First-principles data

formula & symmetry & theory & energy of mixing from PtPdS4 and PtPdSe4 in the C2/m structure [meV/atom] \\
\hline
monoclinic PdPtSe$_{2}$S$_{2}$ & C2/m & r2SCAN+D3(BJ) & -0.152 \\
monoclinic PdPtSeS$_{3}$ & Cm & r2SCAN+D3(BJ) & 6.965 \\